DFT results

Crystal	Symmetry	Case	Theory	Electron affinity [eV]
Ag4WO4	I4/mmm	(110) surface, 9.9 Å film	HSE06@PBE	3.97